Calculated properties

[DFT-PBEsol] 2H-tungsten disulphide (P6₃/mmc, No. 194), V_W–C_S, 2H polytype, at the measured lattice, charge 0, C1 symmetry, local vibrational mode: the 3rd highest of 6: harm. freq. = 481 cm-1
[r2SCAN+rVV10] α-cristobalite SiO2(101) with 4.9 single silanols per nm², band of the bend of OH bonded to Si (mixed with the Si-O stretch of OH bonded to Si; motion of the slab's own bonds; the lower in wavenumber of 2 such; 4 modes per cell) at the reacting site after the step O-H* + HfCp2Cl2 → O-Hf(C5H5)2Cl* + HCl, 1.6 nm² cell (remark: such values missed their lab check in r2SCAN+rVV10; the product may have lower forms): harmonic freq. (intensity-weighted avg.) = 889 cm-1
[DFT-PBEsol] (0001) surface of β-Si₃N₄ bearing 6.0 NH₂ and 6.0 NH per square nanometer, band of the N-H stretch of NH bonded to Hf and N (one mode per cell) at the reacting site after the step N-HfCl3* + N2H4 → N-HfCl2(NHNH2)* + HCl (earlier: HfCl4 binds at N-H and loses Cl as HCl), 1.5 nm² cell (remark: such values missed their lab check in r2SCAN+rVV10; the product may have lower forms): harm. freq. = 3388 cm-1
[rev-vdW-DF2] bare Al(111) surface, band of the Al-F stretch of F bonded to Al and Mo (the lower in wavenumber of 2 such; 3 modes per cell) at the reacting site after the step MoF6 → MoF5* + F*, 1.1 nm² cell (remark: such values missed their lab check in r2SCAN+rVV10; the product may have lower forms): harmonic freq. (intensity-weighted avg.) = 503 cm-1
[DFT-PBEsol] bare Au(111) surface, band of the umbrella of CH3 bonded to Si (3 modes per cell) at the reacting site after the step SiMe3(NMe2) → SiMe3* + NMe2*, 1.2 nm² cell (remark: such values missed their lab check in r2SCAN+rVV10; the real surface's full reconstruction is left out; the product may have lower forms): harmonic freq. (intensity-weighted avg.) = 1195 cm-1
[DFT-PBEsol] hydroxyl-covered (0001) face of alpha-Al₂O₃ with 15.3 bridged OH groups/nm², band of the O-H stretch of weakly hydrogen-bonded OH bonded to two Al (one mode per cell) at the reacting site after the step O-H* + Hf(MeCp)2Me(OMe) → O-Hf(MeCp)2(OMe)* + CH4, 1.4 nm² cell (remark: such values missed their lab check in r2SCAN+rVV10; the product may have lower forms): harm. freq. = 3659 cm-1
[DFT-r2SCAN] 3C-silicon carbide, O_C–B_C, 3C polytype, charge +1, Cs symmetry, local vibrational mode: the only one, mainly a stretch of Si-B (remark: may lie within the host's longitudinal optical band): harm. freq. = 975 cm-1, harmonic vibrational frequency with the defect's ¹¹B replaced by ¹⁰B = 1007 cm-1
[RPBE at r2SCAN's lattice] wurtzite gallium(III) nitride (P6₃mc, No. 186), Fᵢ–Si_Ga, charge 0, Cs symmetry, local vibrational mode: the highest of 10 found about its light atoms (remark: further local modes may be missing): harm. freq. = 837 cm-1
[PBEsol at r2SCAN's lattice] cubic yttria (Ia3̄, No. 206), N_O–Ca_Y, charge +3, C1 symmetry, local vibrational mode: the highest of 3 (remark: its lab check passed, but had no case like this): harm. freq. = 1064 cm-1
[PBEsol at r2SCAN's lattice] zinc blende gallium(III) arsenide, O_As–B_Ga, charge +1, Cs symmetry, local vibrational mode: the 2nd highest of 4 (remark: the structure may be metastable in r2SCAN): harmonic frequency calculated in the 64-atom host supercell with one k-point = 539 cm-1
[rev-vdW-DF2] otherwise H-covered Si(110), band of the Ge-Si stretch of SiH bonded to two Cl and Ge (one mode per cell) at the reacting site after the step SiHCl3(g) → SiHCl2* + Cl* (at two bonded surface atoms (bare Ge and bare Ge)), 1.3 nm² cell (remark: the product may have lower forms): harm. freq. = 316 cm-1
[HSE06 at r2SCAN's lattice] polar orthorhombic hafnia (Pca2₁, No. 29), Hᵢ–Ti_Hf, charge -2, C1 symmetry, local vibrational mode: the highest of 3: harm. freq. = 1576 cm-1
[r2SCAN+rVV10] AlN(101̄0) with all Al on-top sites singly occupied by OH and all N on-top sites by H, band of the C-H stretch of CH3 bonded to N (the highest in wavenumber of 3 such; one mode per cell) at the reacting site after the step O-H* + Hf(NMe2)4 → O-Hf(NMe2)3* + HNMe2, 0.9 nm² cell (remark: noisy force constants; the product may have lower forms): harm. freq. = 3069 cm-1, anharmonicity-corrected wavenumber (Morse model) = 2940 cm-1, harmonic vibrational frequency upon H-to-D isotopic substitution = 2267 cm-1
[rev-vdW-DF2] amorphous InGaZnO₄ with 6.9 OH/nm², band of the Si-O stretch of OH bonded to Si (mixed with the bend of OH bonded to two Zn; one mode per cell) at the reacting site after the step O-SiH2(NEt2)* + H2O → O-SiH2(OH)* + HNEt2 (earlier: SiH2(NEt2)2 binds at O-H and loses NEt2 as HNEt2), 1.2 nm² cell (remark: such values missed their lab check in r2SCAN+rVV10; one small patch, and a learned potential made the glass; the product may have lower forms): harm. freq. = 899 cm-1
[DFT-r2SCAN] α-quartz germania (P3₁21, No. 152), P_Ge–Al_Ge, charge 0, C1 symmetry, local vibrational mode: the 3rd highest of 12, mainly a stretch of O-P (remark: its lab check passed, but had no case like this): harm. freq. = 1052 cm-1, harmonic LVM frequency with one ¹⁶O located 1.55 Å from the defect P replaced by ¹⁸O = 1014 cm-1
[DFT-PBEsol] H-terminated Si₀.₅Ge₀.₅(100)-(2×1) (one H per dimer atom), band of the rock of CH2 bonded to C and N (mixed with the rock of CH3 bonded to C; 2 modes per cell) at the reacting site after the step Si-H* + Hf(NEtMe)4 → Si-Hf(NEtMe)3* + HNEtMe, 1.2 nm² cell (remark: one random arrangement of the alloy; the product may have lower forms): harmonic freq. (intensity-weighted avg.) = 764 cm-1
[DFT-r2SCAN] 2H-molybdenum disulphide, Ti_Mo–O_S, 2H polytype, at the measured lattice, charge -1, Cs symmetry, local vibrational mode: the 3rd highest of 3, mostly of atoms other than the defect's O, in a phonon gap (remark: its lab check passed, but had no case like this): harm. freq. = 267 cm-1
[DFT-PBEsol] bare Mo(110), band of the symmetric Mo-C stretch of C bonded to Co, three Mo and O (mixed with the skeletal bend at C bonded to Co, three Mo and O; one mode per cell) at the reacting site after the step CoCp(CO)2 → Co(C5H5)(CO)* + CO*, 1.1 nm² cell (remark: such values missed their lab check in r2SCAN+rVV10; the product may have lower forms): harm. freq. = 597 cm-1
[DFT-HSE06] diamond-cubic Ge (Fd-3m), As on Ge's site next to interstitial H, at the measured lattice, charge 0, C3v symmetry, local vibrational mode: the highest of 2, mainly a stretch of Ge-H (remark: the cell may be too small): harmonic frequency calculated in the 64-atom host supercell with one k-point = 1759 cm-1
[HSE06 at r2SCAN's lattice] hexagonal lanthana (P3̄m1, No. 164), Zr_La–N_O, charge 0, at a 4-fold site of O, C3v symmetry, local vibrational mode: the 2nd highest of 2, mostly of atoms other than the defect's N (remark: its lab check passed, but had no case like this; may lie within the host's longitudinal optical band): harm. freq. = 574 cm-1
[PBEsol at r2SCAN's lattice] magnesia (MgO) (Fm3̄m, No. 225), B_Mg–Al_Mg, charge +1, Cs symmetry, local vibrational mode: the 2nd highest of 3 (remark: its lab check passed, but had no case like this): harm. freq. = 799 cm-1
[PBEsol at r2SCAN's lattice] ordered Hf₀.₅Zr₀.₅O₂ (Pc, No. 7), Si_Hf–La_Zr, polar orthorhombic phase, Hf and Zr in alternate (001) planes, charge -1, C1 symmetry, local vibrational mode: the highest of 3, mainly a stretch of O-Si (remark: its lab check passed, but had no case like this): harm. freq. = 826 cm-1
[DFT-PBEsol] bare W(110) surface, band of the antisymmetric Ru-C stretch of CH2 bonded to C and Ru (mixed with the skeletal bend at C bonded to three C and Ru; torsion of CH3 bonded to C; 2 modes per cell) at the reacting site after the step Ru(dmbd)(CO)3 → Ru(dmbd)(CO)2* + CO* (dmbd = 2,3-dimethylbutadiene), 1.1 nm² cell (remark: such values missed their lab check in r2SCAN+rVV10; the product may have lower forms): harmonic freq. (intensity-weighted avg.) = 328 cm-1
[rev-vdW-DF2] bare Ru(0001), band of the C-H stretch of CH3 bonded to N (the 2nd highest in wavenumber of 7 such; 2 modes per cell) at the reacting site after the step Ta(NMe2)5 → Ta(NMe2)4* + NMe2*, 1.0 nm² cell (remark: such values missed their lab check in r2SCAN+rVV10; the product may have lower forms): harmonic freq. (intensity-weighted avg.) = 3033 cm-1
[HSE06 at r2SCAN's lattice] zinc blende indium(III) phosphide (F4̄3m, No. 216), Sn_In–P_In, charge +1, Cs symmetry, local vibrational mode: the 2nd highest of 11: harmonic frequency calculated in the 64-atom host supercell with one k-point = 414 cm-1
[DFT-PBEsol] 2H-tungsten diselenide, O_Se–O_Se, 2H polytype, at the measured lattice, charge 0, D3h symmetry, local vibrational mode: the 3rd highest of 4, shared by the defect's O and O, 2-fold degenerate: harm. freq. = 476 cm-1
[r2SCAN+rVV10] bare Ag(111), band of the rock of CH3 bonded to N (the 2nd highest in wavenumber of 3 such; 2 modes per cell) at the reacting site after the step SiMe3(NMe2) → SiMe3* + NMe2*, 1.2 nm² cell (remark: such values missed their lab check in r2SCAN+rVV10; the product may have lower forms): harmonic freq. (intensity-weighted avg.) = 1104 cm-1, harmonic vibrational frequency upon H-to-D isotopic substitution = 871 cm-1
[PBEsol at r2SCAN's lattice] rutile stannic oxide (P4₂/mnm, No. 136), Si_Sn center, charge 0, D2h symmetry, local vibrational mode: the highest of 3, mostly of atoms other than the defect's Si, in a phonon gap (remark: its lab check passed, but had no case like this): harm. freq. = 430 cm-1
[DFT-r2SCAN] zinc blende aluminum arsenide, Hᵢ–C_As, charge -2, C2v symmetry, local vibrational mode: the 13th highest of 14, mostly of atoms other than the defect's H and C, in a phonon gap (remark: its lab check passed, but had no case like this): harm. freq. = 246 cm-1, ω_harm (¹²C → ¹³C at the defect's C) = 245 cm-1
[rev-vdW-DF2] bare Cu(110) surface, band of the rock of CH3 bonded to Si (the higher in wavenumber of 2 such; 3 modes per cell) at the reacting site after the step SiMe3(NMe2) → SiMe3* + NMe2*, 1.1 nm² cell (remark: such values missed their lab check in r2SCAN+rVV10; the product may have lower forms): harmonic freq. (intensity-weighted avg.) = 805 cm-1
[DFT-r2SCAN] rhombohedral perovskite LAO, N_O–Mg_Al, charge +2, C1 symmetry, further mode above the host's phonon bands: the 3rd highest of 3, largest on an O with 2 Al and 3 La as neighbours: harm. freq. = 809 cm-1
[DFT-PBEsol] hydroxylated bixbyite In2O3(111), with 3.4 bridging OH per nm², band of the antisymmetric Hf-Cl stretch of Cl bonded to Hf (mixed with the antisymmetric In-O stretch of O bonded to Hf and three In; the higher in wavenumber of 2 such; one mode per cell) at the reacting site after the step O-H* + HfCl4 → O-HfCl3* + HCl, 1.8 nm² cell (remark: such values missed their lab check in r2SCAN+rVV10; the product may have lower forms; less sure, as it couples to atoms that were held): harm. freq. = 372 cm-1